Simulation summary

compound; symmetry; system; theory; defect formation energy [eV]
cubic niobium carbide NbC; F4̄3m; neutral hydrogen in an interstitial position (Hᵢ), in the carbon-rich limit, using a cell of 32 atoms; PBEsol; -0.23
cubic Cs-Hg compound CsHg₂; Fd3̄m; neutral mercury interstitial (Hgᵢ), in the mercury-rich limit, using a cell of 24 atoms; PBE; -0.13